DFT results

crystal  space group  case  method  result
Ag2La2O5  No. 12  -1.5% biaxial strain in the (100) plane  r2SCAN  lowest optical phonon at the zone centre (negative if imaginary) 66.91 cm⁻¹
AlIn2AgF6  No. 225  -  PET-MAD-S 1.6 (machine-learned potential)  lowest optical phonon at the zone centre (negative if imaginary) -59.32 cm⁻¹
Ru3WTi4  No. 123  -  HSE06  lowest optical phonon at the zone centre (negative if imaginary) 82.47 cm⁻¹
Mo2NbW6Ta3  No. 71  -  HSE06  lowest optical phonon at the zone centre (negative if imaginary) 134.0 cm⁻¹
La4N2S3  No. 15  -1.5% uniaxial strain along [010]  PBEsol  lowest optical phonon at the zone centre (negative if imaginary) 69.26 cm⁻¹; mean electronic relative permittivity 7.309; long-wavelength refractive index (mean over directions) 2.704
TaNbMo8  Cmmm  -1% biaxial strain in the (001) plane  PBEsol  lowest optical phonon at the zone centre (negative if imaginary) 111.8 cm⁻¹
YK2O6I  No. 225  +3% biaxial strain in the (001) plane, other dimensions held  MACE-MPA-0 (machine-learned potential)  lowest optical phonon at the zone centre (negative if imaginary) 104.8 cm⁻¹
In3GaAlN5  R3m  +3% biaxial strain in the (10-10) plane  r2SCAN  lowest optical phonon at the zone centre (negative if imaginary) 58.46 cm⁻¹
HfLi4S4  No. 121  -  HSE06  lowest optical phonon at the zone centre (negative if imaginary) 120.0 cm⁻¹
CdSb2  Pna21  -  PET-OMAD-S (machine-learned potential)  lowest optical phonon at the zone centre (negative if imaginary) 12.11 cm⁻¹
SnY2CaO6  No. 146  +4.5% biaxial strain in the (10-10) plane  r2SCAN  lowest optical phonon at the zone centre (negative if imaginary) 132.7 cm⁻¹
YBS3  C2/m  +0.75% biaxial strain in the (001) plane  PBEsol  lowest optical phonon at the zone centre (negative if imaginary) 108.0 cm⁻¹
Pt2AgAu  P2/m  +2% biaxial strain in the (001) plane  HSE06  lowest optical phonon at the zone centre (negative if imaginary) 72.38 cm⁻¹
BaSr2O3  Immm  -  rigid-ion Morse (force field)  lowest optical phonon at the zone centre (negative if imaginary) 95.48 cm⁻¹
TiP  No. 187  -  r2SCAN  lowest optical phonon at the zone centre (negative if imaginary) 315.8 cm⁻¹
Ti3Te2  No. 139  -  rVV10  lowest optical phonon at the zone centre (negative if imaginary) 60.15 cm⁻¹